Simulation summary

Within vdW-DF, the ordered Mg0.5Hg0.5S(010) surface (space group Pmc21) (film thickness 14.0 Å) (remark: doubtful: it includes the strain energy of another functional's geometry) is found to have a surface formation energy of 0.38 J m⁻².

Within r²SCAN+D3(BJ), a 2D sheet of ordered Hf0.75Ti0.25S0.5Se1.5 (space group C2/m) (2 layers thick) is found to have an ionization potential (IP) of 5.82 eV.

The (010) facet of Fe-Co-Ni compound Fe2CoNi3 (space group Cmmm) (film thickness 15.7 Å) was studied in r2SCAN meta-GGA, where its nearest-neighbor distance averaged over all atoms equals 2.455 angstrom, its distance between the top and bottom atomic planes of the slab equals 14.06 angstrom and its minimum atomic pair distance r_min equals 2.430 angstrom.

Within r²SCAN+rVV10, a N(O) center in hafnium oxide Hf6O (space group C2/m) (1-in-4 replacement) (remark: doubtful: it includes the strain energy of another functional's geometry) is found to have a substitution energy of 1.79 eV.